Formula; Space group; Case; Theory; Result
Ba5CaTe6 (131); C2/m; terminated by Te over Ba5CaTe4; r2SCAN+rVV10; surface energy γ 0.38 J/m^2
CaSiSr; Pnma; lithium on the calcium site (Li_Ca); HSE06; "(0/-) defect level above the top of the valence band 0.01 eV; (0/-) defect level below the bottom of the conduction band 0.84 eV"